DFT results

Q: What does DFT (PBEsol) give for orthorhombic Al4InP3Sb2 [Imm2]?
A: The hole mass (harmonic mean over directions) is 0.307 m_e and the energy of mixing from In5P3Sb2 and Al5P3Sb2 in the Imm2 structure is 12.64 meV/atom.

Q: What does DFT (r2SCAN) give for Al substituting for Zn (AlZn) (site 3 of 3) in orthorhombic Ba2Ge3PdZn4 [C222] (1 in every 12 substituted) (remark: doubtful)?
A: The substitution energy is -0.21 eV.

Q: What does HISS give for Ga substituting for Hg (GaHg) in β-B4HgO7 (1 in every 4 substituted)?
A: The calculated widest gap near the Fermi level is 3.596 eV, the calculated gap between filled and empty levels is 2.027 eV, the net spin moment of the cell is 1 μB and the largest spin moment on one atom is 0.265 μB.

Q: What does vdW-DF-cx+U give for Cr substituting for Ge (CrGe) in α-GeTe [R3m] (12.5% Cr-doped)?
A: The net spin moment of the cell is 4 μB and the largest spin moment on one atom is 4.101 μB.

Task: estimate the hybrid DFT (HSE06) result for the (001) surface of Ti6CN2 [P42/mnm] (4.6 Å film) (remark: doubtful: it includes the strain energy of another functional's geometry).
Answer: surface energy 2.86 J/m²

Task: estimate the DFT (r2SCAN) result for a (101) thin film of TiZn3Zr2 (film thickness ~12 Å, {310}-oriented with respect to the parent cubic axes) (remark: doubtful: the cells may be in different spin or electronic states, so their differences needn't come from the stated change).
Answer: density of states within about 0.2 eV of the Fermi level 0.856 states/eV per atom

When undoped ZnSnO3 (R3c) is measured, the band gap is 3.4 eV.
Q: What does evGW@r²SCAN give for Si substituting for Sn in LiNbO3-type ZnSnO3 [R3c] (1 in 8)?
A: The calculated widest gap near the Fermi level is 3.690 eV and the calculated gap between filled and empty levels is 3.690 eV.

Task: estimate the hybrid DFT (HSE06) result for a neutral vacancy on the Ti sublattice (VTi) (14-fold site) in orthorhombic GeNTi3 [Cmcm] (30 atoms per supercell).
Answer: density of states within about 0.4 eV of the Fermi level 0.396 states/eV per atom

Task: estimate the DFT (r2SCAN) result for a neutral vacancy on the Cd sublattice (VCd) (site 2 of 6) in monoclinic Cd6SSe4Te [Cm] (36-site supercell, all Δμ = 0 relative to the elemental phases).
Answer: formation energy 3.52 eV

Task: estimate the DFT (r2SCAN) result for tetragonal Hf2N2O [I4/mmm].
Answer: volume 17.3 Å³ per atom

Q: What does hybrid DFT (HSE06) give for the (001) surface plane of tetragonal FGaMoO4 [P4/nmm] (thickness t = 8.0 Å)?
A: The ionization potential is 9.15 eV.

Q: What does HSEsol give for the (100) surface plane of tetragonal CsLiMgS2 [I-4m2] (thickness t = 6.2 Å)?
A: The calculated smallest direct gap is 2.550 eV.

Q: What does r²SCAN+SOC give for tetragonal AuZr8 [I4/mmm]?
A: The density of states within about 0.2 eV of the Fermi level is 1.239 states/eV per atom.

Q: What does DFT (PBEsol) give for the (110) surface plane of tetragonal CuSb2Sn [I-42d] (thickness t = 4.3 Å) (remark: doubtful)?
A: The density of states within about 0.2 eV of the Fermi level is 0.676 states/eV per atom.

Task: estimate the PET-OMAD-S (machine-learned potential) result for trigonal CGeHf3N [P-3m1].
Answer: bulk modulus 176 GPa

Q: What does vdW-DF2 give for the (100) surface plane of tetragonal AgAsCaO4 [I-4] (thickness t = 11.1 Å)?
A: The ionization potential is 5.87 eV.